DFT results

[HSEsol] ordered In₀.₅Ga₀.₅Se, free-standing 2D crystal, bilayer, one layer rotated by 180°, Se at the hollow site: calculated minimum direct energy gap = 1.768 eV
[LDA] HfSe₂, free-standing 2D crystal, bilayer, 180° twist, Se on top of Hf: calculated minimum direct energy gap = 0.959 eV
[PBE+D3(BJ)] PtSe2, sheet, two layers, parallel, Se over Pt: calculated minimum direct energy gap = 1.101 eV
[HSE06@PBE] InGaSeTe, sheet, two layers, parallel, Se over Te: calculated minimum direct energy gap = 1.893 eV
[HSE06] BN, free-standing 2D crystal, 2L, parallel, top-layer N over bottom-layer B (remark: doubtful: the step to a band edge, which was taken from another method's bands, may not hold here): calculated minimum direct energy gap = 5.923 eV
[PBE] GaS, free-standing 2D crystal, bilayer, one layer rotated by 180°, S at the hollow site: calculated minimum direct energy gap = 2.115 eV
[HSE06@PBE] BiSbSTe₂, free-standing 2D crystal, bilayer, 180° twist, Te on top of Sb: calculated minimum direct energy gap = 0.934 eV
[HSE06] Bi2Te3, sheet, two layers, parallel, Te over a deeper Te: calculated minimum direct energy gap = 0.904 eV